Simulation summary

formula; case; functional; remark; result
native oxide of tungsten, modeled as amorphous WO₃ with 4.1 OH per nm²; MoOF4 adsorbed, 1.46 nm² cell; ωB97M-V//r²SCAN+rVV10; "not checked against measurements; one patch of a glass that a learned potential made"; molecular adsorption energy (negative if bound) -1.04 eV
amorphous In-Ga-Zn oxide (In:Ga:Zn = 3:1:2); defect-free; r²SCAN with semicore states; "such values missed their lab check; a learned potential made the glass"; "mean size of the quadrupole coupling C_Q of ⁶⁷Zn (highest of 7 quenched samples) 24.9 MHz; scatter (1σ) of the mean size of the quadrupole coupling C_Q of ⁶⁷Zn (over 7 quenched samples) 2.0 MHz; mean size of the quadrupole coupling C_Q of ⁷¹Ga (mean over 7 quenched samples) 16.8 MHz; mean size of the quadrupole coupling C_Q of ⁷¹Ga (lowest of 7 quenched samples) 13.8 MHz; mean size of the quadrupole coupling C_Q of ⁷¹Ga (highest of 7 quenched samples) 19.3 MHz; scatter (1σ) of the mean size of the quadrupole coupling C_Q of ⁷¹Ga (over 7 quenched samples) 2.0 MHz"
Pca2₁ ZrO₂ with 6.25% Lu on cation sites, compensated by vacancies on 1.56% of O sites; stress-free, one quasi-random Zr30Lu2O63 cell, uniform polarization reversal with oxygen crossing the cation planes, through Pbcm; LDA; "the same calculation in r2SCAN+rVV10 missed its lab check; real films switch at far lower fields"; "intrinsic coercive field from the path's steepest slope (forward) 16.2 MV/cm; intrinsic coercive field from the path's steepest slope (backward) 14.9 MV/cm"
amorphous HfO2 between Pt(111) electrodes; "Hf atom (bonded to 7 O at 2.06 to 2.27 Å; 5.5 Å into the amorphous HfO2 from the electrode's outer plane) in a stack"; PBEsol ΔSCF on r²SCAN geometries; "atoms' shifts narrowly missed their lab check; one small model of the interface; the stack has a lower, rebuilt form; the shift's zero is unsure by a few tenths of an eV; the frozen core made Hf's shifts 21% too large in test molecules"; "core-level Hf 4f binding-energy shift (relative to the mean line 3 to 5.5 Å from the metal in the amorphous HfO2) -0.18 eV; initial-state part of the Hf 4f shift (relative to the mean line 3 to 5.5 Å from the metal in the amorphous HfO2) -0.23 eV; final-state (screening) part of the Hf 4f shift (relative to the mean line 3 to 5.5 Å from the metal in the amorphous HfO2) 0.05 eV"
a-InGaZnO₄ (cooling rate 3 K/ps); O atom (bonded to 2 In and 1 Ga at 1.84 to 2.18 Å), defect-free, quenched sample 7; r2SCAN; "such values missed their lab check; a learned potential made the glass"; "quadrupole coupling C_Q of ¹⁷O 4.15 MHz; field-gradient asymmetry η 0.66"
gas-phase dissociation WCl5(SMe2) → WCl5 + Me2S; -; ωB97M-V//ωB97X-D3(BJ); not checked against measurements; bond dissociation energy at 0 K 0.97 eV
CH₃C(N)CHO(a) → CH₃C(CH)N(a) + O(a) on the Cu(111) facet; -; optB88-vdW//rev-vdW-DF2; the same calculation in rev-vdW-DF2 missed its lab check; activation barrier from the adsorbed reactant 2.08 eV
pair of neutral N and Zr atoms in vacuum; lowest electronic state found, spin-unrestricted; scalar-relativistic ωB97M-V; unlike r2SCAN's; net number of unpaired spins (0.8 Å apart) 1
carbon occupying interstitial sites at the (101) twin boundary of MnP-structured NiSi; 0.99 solute atoms per nm²; PBEsol; "not checked against measurements; a lower structure may exist"; segregation energy from the same sort of site in bulk NiSi (negative if bound) (most stable site) -1.45 eV
gaseous AlHMe; name: hydrido(methyl)aluminium; r²SCAN-D4//ωB97X-D3(BJ); not checked against measurements; "vertical ionization energy 7.53 eV; vertical electron affinity 0.45 eV; adiabatic electron affinity 0.77 eV; anion vertical detachment energy 1.02 eV"
adsorbed SnCl₄ on the hydroxylated (-111) surface of monoclinic HfO₂, with 2.3 terminal and 2.3 bridging OH groups per nm²; coverage 0.76 per nm², intact; r²SCAN+rVV10; a bond of the surface opens; "net Bader charge on the adsorbate -0.16 e; vacuum level shift on adsorption 0.47 eV"
otherwise H-covered Si(110); band of the Ge-H stretch of GeH bonded to Ge and two Si (one mode per cell) at the reacting site after the step SiH2Cl2(g) → SiHCl2* + H* (at two bonded surface atoms (bare Ge and bare Ge)), 1.3 nm² cell; r²SCAN+rVV10; the product may have lower forms; "harmonic wavenumber 2072 cm-1; anharmonic wavenumber (Morse estimate) 1992 cm-1; harmonic wavenumber with D in place of H 1475 cm-1"
a-GaZnO (Ga:Zn = 1:1); "Ga atom (bonded to 5 O; 2.95 Å from the defect) at an O vacancy holding one H (charge -1; as H on metal; the missing O was bonded to 2 Ga and 2 Zn; nearest metals Ga at 1.3 Å, Zn at 1.8 Å, Zn at 2.1 Å, Zn at 3.2 Å and Zn at 3.4 Å)"; r2SCAN; "such values missed their lab check; a learned potential made the glass; metals trap two of the electrons, and in HSE06 such forms are almost never as stable as charge +1"; "quadrupole coupling C_Q of ⁷¹Ga 21.0 MHz; field-gradient asymmetry η 0.26"
gaseous (CH3)3COC(O)CH2; -; ωB97M-V//ωB97X-D3(BJ); not checked against measurements; adiabatic ionization energy (the cation is rearranged) 7.81 eV
anatase TiO2 with 1 Mg for Ti and 2 F for O in 8 formula units; lowest arrangement found, stress-free, space group Cm, the ideal anatase cell's axes a ≤ b, single domain at 0 K and fixed strain; r²SCAN+rVV10 with PBEsol's Born charges and ε∞; this method missed its lab check; "permittivity between fields of ±1 MV/cm (along a) 53.4; polarization induced by 1 MV/cm (along a, in the stiffer sense) 4.59 μC/cm²; energy density stored at 1 MV/cm (along a, in the stiffer sense) 2.26 J/cm³; polarization induced by 1 MV/cm (along a, in the softer sense) 4.69 μC/cm²; energy density stored at 1 MV/cm (along a, in the softer sense) 2.34 J/cm³"
gaseous Cu(CH3CH(CH2)NC(CH3)NCH(CH3)CH3); -; ωB97M-V//ωB97X-D3(BJ); -; ground-state spin multiplicity 2
cleavage of adsorbed CHNH₂ into adsorbed CHNH and one H adatom on the Si-terminated (021) face of TiSi₂ in the C49 structure (lattice constants ordered a < c < b); -; RPBE//rev-vdW-DF2; not checked against measurements; reaction energy (each species adsorbed separately) -0.28 eV
gas-phase ion-pair formation e⁻ + AlMe(OSiMe3) → Al(OSiMe3)⁺ + CH3⁻ + e⁻; -; B2GP-PLYP-D3(BJ)//ωB97X-D3(BJ); not checked against measurements; thermochemical threshold energy at 0 K 9.84 eV
one Ne atom on free-standing monolayer 1H-MoS2 with O in place of one S of the upper face; -; rev-vdW-DF2 on r²SCAN+rVV10 geometries; r2SCAN+rVV10 missed its lab check on the few such cases measured; adsorption energy (in its physisorption well on the upper side, negative if bound) -0.055 eV
an isolated pair of neutral Zn and Y atoms; lowest electronic state found; scalar-relativistic r²SCAN; -; "energy of the next electron configuration found above the lowest (2.2 Å apart) 0.52 eV; energy of the next electron configuration found above the lowest (2.4 Å apart) 0.43 eV; energy of the next electron configuration found above the lowest (2.6 Å apart) 0.08 eV; energy of the next electron configuration found above the lowest (2.8 Å apart) 0.08 eV"
S on the Al site at the Σ3 (111)[1-10] symmetric tilt grain boundary of CsCl-type RuAl; 6.49 solute atoms per nm²; PBEsol + Landauer transport; "the same calculation in r2SCAN missed its lab check on pure metals' clean boundaries; may not be converged"; "specific resistance added to the clean boundary's 0.24 fΩ m²; specific resistance 1.74 fΩ m²; mean electron reflection probability 70.6 %; Landauer conductance per area 0.4065 ×10¹⁵ S/m²"
a-SiO₂ slab with 4.1 surface OH per nm²; "reaction C6H12BO3* + H* → C6H13BO3 at a full inhibitor layer of pinacolborane (bound by HBpin + H* → BC6H12O2* + H2; 2.8 per nm²), 1.45 nm² cell"; rev-vdW-DF2//r²SCAN+rVV10; "r2SCAN+rVV10 missed its lab check on layers' densities and losses; one patch of a glass that a learned potential made; the reference surface relaxed to a lower form; the slab has a lower form"; "activation barrier 1.62 eV; reaction energy (to the adsorbed products) 1.28 eV; reaction energy (to the separated products) 1.91 eV; desorption energy of the gaseous product 0.63 eV"
a-InGaZnO (In:Ga:Zn = 2:1:1); "O atom (neighbours Zn at 1.89 Å (which has 5 O), Zn at 2.06 Å (5 O), In at 2.14 Å (5 O), In at 2.47 Å (5 O); 2.85 Å from the defect) at interstitial H (charge -1; as H on metal; nearest metals In at 1.8 Å, In at 1.9 Å, Ga at 2.8 Å, In at 3.4 Å and Ga at 3.5 Å)"; r²SCAN ΔSCF; "not checked against measurements; a learned potential made the glass; usually not the lowest form at this charge; without the cell's charged background, about 0.2 eV higher per unit of positive charge"; core-level O 1s binding-energy shift (relative to its element's mean in the defect-free film) -0.86 eV
Si₃Ge (P-4m2) at a substitutional Sb doping level of 1.5×10²¹/cm³ (4.17% of Si positions); ordered alloy, periodic array of neutral dopants, site beside 2 Si and 2 Ge, at the undoped r2SCAN lattice, site symmetry mm2, no spin-orbit coupling; LAK on r²SCAN geometries; "not checked against measurements; another form is close in energy, and other methods may prefer it"; "Fermi level above the conduction band edge (undoped host with as many electrons in rigid bands) 0.499 eV; density of states at the Fermi level (undoped host with as many electrons in rigid bands) 7.3e+21 per eV per cm³"